Simulation summary

crystal, space group, method, volume [Å³/atom]
K2Cu2HfS4, #132, PBE, 23.8